| Compound | Space group | Functional | Spectral position of the reflectivity minimum [nm] | R at the reflectance dip [%] |
|---|---|---|---|---|
| Mg4PtAg3 | P4/mmm | DFT (r2SCAN) | 510 | 68 |
| Zn₅Co₃ | Cmmm | DFT (r2SCAN) | 620 | 45 |
| Sn₂Pd₃Se₂ | R3̄m | DFT (r2SCAN) | 470 | 48 |
| CoScSi₂ | Immm | DFT (r2SCAN) | 570 | 43 |
| Sn₂Pd₂La | C2/m | DFT (r2SCAN) | 490 | 35 |
| SnYLa₂C | P4/mmm | DFT (r2SCAN) | 720 | 39 |
| Ni₆Sc₁₂Te | Im3̄ | DFT (r2SCAN) | 670 | 48 |
| Pb₆S₅ | C2/m | r²SCAN+rVV10 | 720 | 34 |
| Fe₇Mn₂ | P3̄m1 | DFT (r2SCAN) | 450 | 45 |
| Co₉S₈ | Fm3̄m | DFT (r2SCAN) | 690 | 54 |
| Ta₂CSe₂ | P3̄m1 | r²SCAN+rVV10 | 490 | 31 |
| Al₃Cu | P4₂/n | DFT (r2SCAN) | 610 | 78 |
| CuRhY₂ | Fm3̄m | DFT (r2SCAN) | 560 | 39 |
| RhZrMg | P4/nmm | DFT (r2SCAN) | 580 | 50 |
| Sc2Co | I4/mmm | DFT (r2SCAN) | 420 | 42 |
| Sr3Zn2Ga4 | P-6m2 | DFT (r2SCAN) | 460 | 35 |
| Ni₆Mg₆Ca | Immm | DFT (r2SCAN) | 480 | 44 |
| Zn₄Ni₂Y | P4₂/mnm | DFT (r2SCAN) | 480 | 52 |
| Ti₃ScN₄ | Cmmm | DFT (r2SCAN) | 460 | 13 |
| Zr2NbAl | Cmcm | DFT (r2SCAN) | 580 | 53 |
| SnAlCa₂ | P2₁/m | DFT (r2SCAN) | 510 | 43 |
| Sc₆AsTe₃Se₂ | C2/m | DFT (r2SCAN) | 510 | 23 |
| Fe₅Mn₃ | Cmmm | DFT (r2SCAN) | 420 | 52 |
| SrCoZn3 | Pm-3m | DFT (r2SCAN) | 480 | 36 |